{"formula": "bare AlN (101̄0) substrate", "case": "F atom (bonded to Al of the surface; the higher in binding energy of 2 such) of reacted hexafluorobutadiene (split into 3 × F (on Al) and C4F3 (on Al and N)), adsorbate coverage of 1.08 per nm²", "xc": "r2SCAN+rVV10", "remark": "other products may be lower", "F–Al bond length to the surface [Å]": 1.66, "height relative to the topmost heavy atom of the surface before adsorption [Å]": 1.7}